Simulation summary

According to DFT (r2SCAN), Nb<sub>6</sub>BiSb in Pm-3 has a states at Fermi level with spin-orbit coupling of 0.31 per eV per atom.
At the DFT (r2SCAN) level, MgPtAuIn in P4mm shows a states at Fermi level with spin-orbit coupling of 0.29 per eV per atom.
At the DFT (r2SCAN) level, LaPt4Ga6 in P-6m2 shows a states at Fermi level with spin-orbit coupling of 0.39 per eV per atom.
According to DFT (r2SCAN), Cr<sub>2</sub>TiTe<sub>4</sub> in Cm has a states at Fermi level with spin-orbit coupling of 0.36 per eV per atom.
According to DFT (r2SCAN), Mn<sub>3</sub>Pt<sub>4</sub>Au in Pmmm has a states at Fermi level with spin-orbit coupling of 0.25 per eV per atom.
At the DFT (r2SCAN) level, ReBe2 in P63/mmc shows a states at Fermi level with spin-orbit coupling of 0.33 per eV per atom.
According to DFT (r2SCAN), NiInHfSe3 in Cmcm has a states at Fermi level with spin-orbit coupling of 0.28 per eV per atom.
According to DFT (r2SCAN), Hf2GaN in R-3m has a states at Fermi level with spin-orbit coupling of 0.32 per eV per atom.
At the DFT (r2SCAN) level, Sc3Au2Ga3 in P-62m shows a states at Fermi level with spin-orbit coupling of 0.50 per eV per atom.
According to DFT (r2SCAN), Mg8Ir2Pd in Immm has a states at Fermi level with spin-orbit coupling of 0.39 per eV per atom.
According to DFT (r2SCAN), Sr2Pt4GeAs3 in P-4m2 has a states at Fermi level with spin-orbit coupling of 0.51 per eV per atom.
According to r²SCAN+rVV10, La<sub>8</sub>IrSe<sub>4</sub>S<sub>3</sub> in R-3m has a states at Fermi level with spin-orbit coupling of 0.59 per eV per atom.
At the DFT (r2SCAN) level, Rh2PtB2 in Cc shows a states at Fermi level with spin-orbit coupling of 0.30 per eV per atom and a cohesive energy with spin-orbit coupling of 5.91 eV/atom.
At the DFT (r2SCAN) level, Nb<sub>8</sub>Fe<sub>2</sub>PdSb<sub>4</sub> in I-42m shows a states at Fermi level with spin-orbit coupling of 0.39 per eV per atom.
At the DFT (r2SCAN) level, TlV<sub>2</sub>O<sub>6</sub> in C2/m shows a states at Fermi level with spin-orbit coupling of 0.39 per eV per atom.
At the r²SCAN+rVV10 level, Sr<sub>2</sub>Pd<sub>2</sub>Sb in C2/c shows a states at Fermi level with spin-orbit coupling of 0.40 per eV per atom.
At the DFT (r2SCAN) level, CaPu2F7 in R-3m shows a states at Fermi level with spin-orbit coupling of 0.78 per eV per atom.
At the DFT (r2SCAN) level, Mn<sub>3</sub>FeTe<sub>6</sub> in R3 shows a states at Fermi level with spin-orbit coupling of 0.41 per eV per atom.
At the r²SCAN+rVV10 level, Pt<sub>2</sub>InTe<sub>3</sub> in P-3m1 shows a states at Fermi level with spin-orbit coupling of 0.27 per eV per atom.
At the DFT (r2SCAN) level, ZrNiPt<sub>2</sub> in P4/mmm shows a states at Fermi level with spin-orbit coupling of 0.15 per eV per atom and a cohesive energy with spin-orbit coupling of 6.01 eV/atom.
According to r²SCAN+rVV10, HfTi4Se10 in P-3m1 has a states at Fermi level with spin-orbit coupling of 0.14 per eV per atom.
At the DFT (r2SCAN) level, Zr<sub>2</sub>CoBi in P2<sub>1</sub>/m shows a states at Fermi level with spin-orbit coupling of 0.55 per eV per atom.
At the DFT (r2SCAN) level, YbGeTeO<sub>6</sub> in P312 shows a states at Fermi level with spin-orbit coupling of 0.62 per eV per atom.
According to DFT (r2SCAN), VFe<sub>2</sub>Ir in P4/mmm has a states at Fermi level with spin-orbit coupling of 0.68 per eV per atom and a cohesive energy with spin-orbit coupling of 5.29 eV/atom.
At the DFT (r2SCAN) level, Cu<sub>2</sub>PaF<sub>8</sub> in I-42m shows a states at Fermi level with spin-orbit coupling of 0.98 per eV per atom.
According to DFT (r2SCAN), SrIr2Zn9 in I41/amd has a states at Fermi level with spin-orbit coupling of 0.40 per eV per atom.
According to DFT (r2SCAN), Ce<sub>6</sub>PuMg<sub>2</sub> in C2/m has a states at Fermi level with spin-orbit coupling of 1.42 per eV per atom.
According to DFT (r2SCAN), AuNbSe2 in P63/mmc has a states at Fermi level with spin-orbit coupling of 0.10 per eV per atom.
At the DFT (r2SCAN) level, FrAuGa in Cmce shows a states at Fermi level with spin-orbit coupling of 0.02 per eV per atom.
At the DFT (r2SCAN) level, MoFe<sub>2</sub>Pt<sub>9</sub> in P4/mmm shows a states at Fermi level with spin-orbit coupling of 0.69 per eV per atom.
At the r²SCAN+rVV10 level, La<sub>2</sub>PtTe in R3m shows a states at Fermi level with spin-orbit coupling of 0.27 per eV per atom.
At the DFT (r2SCAN) level, Mg<sub>3</sub>Pt<sub>2</sub>Si<sub>2</sub> in Pbcm shows a states at Fermi level with spin-orbit coupling of 0.25 per eV per atom and a cohesive energy with spin-orbit coupling of 4.24 eV/atom.